DFT results

[PBEsol on r²SCAN geometries] gallium mononitride [P63mc, #186], deformation-type intrinsic stacking fault (I2) on (0001), 3% tensile strain normal to the plane, including the work done against the constant normal stress: −eΔφ across the fault, going toward the cation face (φ = electrostatic potential) = -0.122 eV
[r²SCAN+rVV10] trisilylamine adsorbed on dried amorphous SiO2, with strained, exposed Si and 1.4 free OH per nm², coverage 0.69 per nm², reacted: split into Si2NH6 (on Si) and SiH3 (on O), 1 Si-N bond opened (remark: this method missed its lab check; one small patch, and a learned potential made the glass; the surface is metastable, as it has a lower form; other products may be lower): reactive adsorption energy relative to the gas-phase molecule (negative = exothermic) = -2.53 eV
[HSE06 on r²SCAN+rVV10 geometries] rock salt AlN with Zn on 12.5% of the cation sites and Ti on 12.5% of the cation sites, stress-free, one quasi-random Al36Zn6Ti6N48 cell (remark: not checked against measurements): ΔE_VBM with respect to the wurtzite phase (aligned at anion sites) = 0.23 eV, conduction-band offset relative to the wurtzite phase, aligned at the anions = -0.14 eV
[B2GP-PLYP-D3(BJ)//ωB97X-D3(BJ)] reaction LaCl2(SH)(g) + e⁻ → LaCl(SH)⁻(g) + Cl(g) (remark: not checked against measurements): E_th (thermochemical, 0 K) = 3.99 eV
[r²SCAN+rVV10] Si(100) 2×1 with both atoms of every dimer bearing one Cl, etch step (*Si)2(*SiCl)Si• + HBr(g) → (*Si)2(*SiCl)SiBr + H(g) (the dangling bond taking Br from HBr), simulation cell with a 1.18 nm² cross-section parallel to the surface: zero-point energy contribution to the activation energy from the adsorbed state = -0.14 eV, zero-point energy correction to the transition-state energy, relative to the separated reactants = -0.11 eV, zero-point energy contribution to the adsorption energy prior to reaction = 0.03 eV, zero-point energy correction to the reaction energy, from separated reactants to separated products = -0.13 eV
[rev-vdW-DF2//r²SCAN+rVV10] bare W(110), reaction Hf(NMe2)4 → C8H23HfN4* + H* (by C-H scission; Hf(NMe2)4 = tetrakis(dimethylamido)hafnium) at a full inhibitor layer of hexamethyldisilazane (bound by SiMe3(NHSiMe3) → Si2C6H18N* + ½ H2; 2.0 per nm²), 1.48 nm² cell (remark: not checked against measurements; an unconfirmed saddle; the inhibitors move aside, over an unknown barrier): apparent activation energy relative to the separated reactants = 0.85 eV, activation barrier relative to the adsorbed state = 1.41 eV, change in transition-state energy on inhibition, inhibited minus uninhibited, most favourable site on each surface = 3.89 eV
[LC-ωPBE-D3(BJ)/SMD//B3LYP-D4] hydrolysis of the Si–F bond in SiH(SiH3)2–F (a cluster model of halogen-etched silicon) in aqueous solution, +3 explicit H2O, pure H2O, associative (remark: this method missed its lab check; the change with temperature is unreliable): log10 of the per-bond transition state theory rate in s⁻¹ at 80 °C in pure H2O = 1.8, log10 of the per-bond transition state theory rate in s⁻¹ at 160 °C in pure H2O = 2.3
[PBEsol + Boltzmann transport] NiZnSb [F-43m] (remark: the same calculation in r2SCAN missed its lab check): electron-phonon resistivity ρ_e-ph at T = 295 K = 7.63 μΩ cm, electron-phonon resistivity ρ_e-ph at T = 373 K = 9.80 μΩ cm, electron-phonon resistivity ρ_e-ph at T = 673 K = 18.0 μΩ cm